Calculated properties

formula & space group & method & result \\
\hline
Sn6PdSr2 & P-3m1 & DFT-r2SCAN & imaginary part of the dielectric constant due to interband transitions at 0.5 eV 91; imaginary part of the dielectric constant due to interband transitions at 0.75 eV 60; imaginary part of the dielectric constant due to interband transitions at 1 eV 36; imaginary part of the dielectric constant due to interband transitions at 1.25 eV 33; imaginary part of the dielectric constant due to interband transitions at 1.5 eV 25; imaginary part of the dielectric constant due to interband transitions at 2 eV 20 \\
BaAu2GaSn & P4/nmm & DFT-r2SCAN & imaginary part of the dielectric constant due to interband transitions at 3 eV 8.0; imaginary part of the dielectric constant due to interband transitions at 5 eV 6.0 \\
VHfN & P4/nmm & DFT-r2SCAN & imaginary part of the dielectric constant due to interband transitions at 0.5 eV 45; imaginary part of the dielectric constant due to interband transitions at 0.75 eV 27; imaginary part of the dielectric constant due to interband transitions at 1 eV 23; imaginary part of the dielectric constant due to interband transitions at 1.25 eV 18; imaginary part of the dielectric constant due to interband transitions at 1.5 eV 13; imaginary part of the dielectric constant due to interband transitions at 2 eV 13 \\
Cu4ScY2Ge4 & Immm & DFT-r2SCAN & imaginary part of the dielectric constant due to interband transitions at 0.5 eV 35; imaginary part of the dielectric constant due to interband transitions at 0.75 eV 22; imaginary part of the dielectric constant due to interband transitions at 1 eV 16; imaginary part of the dielectric constant due to interband transitions at 1.25 eV 15; imaginary part of the dielectric constant due to interband transitions at 1.5 eV 20; imaginary part of the dielectric constant due to interband transitions at 2 eV 19 \\
La3Pt8In & R3m & DFT-r2SCAN & imaginary part of the dielectric constant due to interband transitions at 3 eV 16; imaginary part of the dielectric constant due to interband transitions at 5 eV 9.3 \\
InNiCoSc & F-43m & DFT-r2SCAN & imaginary part of the dielectric constant due to interband transitions at 0.5 eV 19; imaginary part of the dielectric constant due to interband transitions at 0.75 eV 30; imaginary part of the dielectric constant due to interband transitions at 1 eV 34; imaginary part of the dielectric constant due to interband transitions at 1.25 eV 36; imaginary part of the dielectric constant due to interband transitions at 1.5 eV 20; imaginary part of the dielectric constant due to interband transitions at 2 eV 19 \\
Zn4Pt3PdBa2 & P-4m2 & DFT-r2SCAN & imaginary part of the dielectric constant due to interband transitions at 3 eV 11; imaginary part of the dielectric constant due to interband transitions at 5 eV 4.3 \\
Cr3RbF9 & P6/mmm & r2SCAN+U & imaginary part of the dielectric constant due to interband transitions at 0.5 eV 0.01; imaginary part of the dielectric constant due to interband transitions at 0.75 eV 1.3; imaginary part of the dielectric constant due to interband transitions at 1 eV 2.1; imaginary part of the dielectric constant due to interband transitions at 1.25 eV 1.0; imaginary part of the dielectric constant due to interband transitions at 1.5 eV 0.27; imaginary part of the dielectric constant due to interband transitions at 2 eV 0.06 \\
Sc2YN & R-3m & DFT-r2SCAN & imaginary part of the dielectric constant due to interband transitions at 3 eV 8.6; imaginary part of the dielectric constant due to interband transitions at 5 eV 6.3 \\
Mg6Rh5Zn & Immm & DFT-r2SCAN & imaginary part of the dielectric constant due to interband transitions at 0.5 eV 62; imaginary part of the dielectric constant due to interband transitions at 0.75 eV 34; imaginary part of the dielectric constant due to interband transitions at 1 eV 28; imaginary part of the dielectric constant due to interband transitions at 1.25 eV 30; imaginary part of the dielectric constant due to interband transitions at 1.5 eV 28; imaginary part of the dielectric constant due to interband transitions at 2 eV 18 \\
Ti4AsN3 & P63/mmc & DFT-r2SCAN & imaginary part of the dielectric constant due to interband transitions at 3 eV 7.2; imaginary part of the dielectric constant due to interband transitions at 5 eV 8.7 \\
LuCoC2 & Amm2 & DFT-r2SCAN & imaginary part of the dielectric constant due to interband transitions at 3 eV 12; imaginary part of the dielectric constant due to interband transitions at 5 eV 5.6 \\
Au7Sb & C2/m & DFT-r2SCAN & imaginary part of the dielectric constant due to interband transitions at 3 eV 9.6; imaginary part of the dielectric constant due to interband transitions at 5 eV 5.5 \\
IrYb2Ge2 & C2/m & DFT-r2SCAN & imaginary part of the dielectric constant due to interband transitions at 0.5 eV 46; imaginary part of the dielectric constant due to interband transitions at 0.75 eV 35; imaginary part of the dielectric constant due to interband transitions at 1 eV 28; imaginary part of the dielectric constant due to interband transitions at 1.25 eV 21; imaginary part of the dielectric constant due to interband transitions at 1.5 eV 18; imaginary part of the dielectric constant due to interband transitions at 2 eV 15 \\
MgPd2Ga8 & C2/m & DFT-r2SCAN & imaginary part of the dielectric constant due to interband transitions at 0.5 eV 117; imaginary part of the dielectric constant due to interband transitions at 0.75 eV 77; imaginary part of the dielectric constant due to interband transitions at 1 eV 58; imaginary part of the dielectric constant due to interband transitions at 1.25 eV 50; imaginary part of the dielectric constant due to interband transitions at 1.5 eV 39; imaginary part of the dielectric constant due to interband transitions at 2 eV 29 \\
Sr2CaIn2Bi4 & C2/m & r2SCAN+rVV10 & imaginary part of the dielectric constant due to interband transitions at 0.5 eV 7.3; imaginary part of the dielectric constant due to interband transitions at 0.75 eV 9.5; imaginary part of the dielectric constant due to interband transitions at 1 eV 11; imaginary part of the dielectric constant due to interband transitions at 1.25 eV 10; imaginary part of the dielectric constant due to interband transitions at 1.5 eV 11; imaginary part of the dielectric constant due to interband transitions at 2 eV 14 \\